Computed values

Within G₀W₀@r2SCAN + r2SCAN relaxation energies, carbon replacing hafnium (C_Hf) in hafnium oxide (space group Pca2₁) (remark: the carriers may be the host's own; a charge may not be stable; the host's gap may be too narrow; the carriers probably lie mostly on the host's atoms; not converged with the cell's size; not checked against measurements) is found to have a charge-state transition level (4+/3+) referenced to the VBM of 0.92 eV.

Within DFT-r2SCAN, an O atom (bonded to 1 Al at 1.90 Å, 2 Hf at 2.05 to 2.17 Å and 1 Ti at 2.33 Å; 1.6 Å into the monoclinic HfO2(001) from the electrode's outer plane) in a stack of monoclinic HfO2(001) between Ti3AlC(001) electrodes (remark: one small model of the interface; the stack's own moments are left out) is found to have a Bader atomic charge Q_B(O) in the electronic ground state of -1.55 e and an increase in electron population on the core-hole atom from states within about 1 eV of the Fermi energy of -0.01.